First-principles data

## ZnCdSeTe (space group Pmm2), +1% uniaxial strain along [010]
PET-OMat-S (machine-learned potential) results
total energy per atom referenced to zero strain: 0.496 meV per atom
σ_uniaxial (tensile > 0): 0.525 GPa

## SnGeSe4, sheet
SCAN results
remark: doubtful
average electron effective mass: 0.37 m_e